Computed values

With r²SCAN ΔSCF on r²SCAN+rVV10 geometries, we obtain for a Co atom (bonded to 4 C and Co, and to Si of the surface) of intact adsorbed Co2(CO)8 on bare CoSi2(111), ending in a Si-Co-Si trilayer (coverage 0.91 per nm²) (remark: not checked against measurements; at best metastable, as a reacted form is lower; less sure for a transition metal in a compound) a Co 2p3/2 binding energy shift with respect to Co bound to 5 C and another Co in gaseous Co2(CO)8 (adsorbate-free surface's work function added) of -1.60 eV, an initial-state part of the Co 2p3/2 XPS chemical shift relative to cobalt with 5 C and one Co as bonded neighbors in Co2(CO)8 vapor (work function of the surface before adsorption added) of 0.58 eV and a final-state contribution ΔE_final to the Co 2p3/2 BE shift from Co bonded to 5 C and Co in gaseous Co2(CO)8 (vacuum-referenced by adding the adsorbate-free surface's work function) of -2.18 eV. With RPBE ΔSCF on r²SCAN+rVV10 geometries, we obtain for a surface Co atom (bonded to 9 Co, and to S of the adsorbate; 0.1 Å above the adsorbate-free surface's top heavy atom; one of 2 alike) beside intact adsorbed PhSH on bare Co(0001) (coverage 1.19 per nm²) (remark: its lab check passed, but had no case like this; at best metastable, as a reacted form is lower; about the mean of a spin-split line) a Co 2p3/2 core-level shift with respect to the substrate line of -0.12 eV.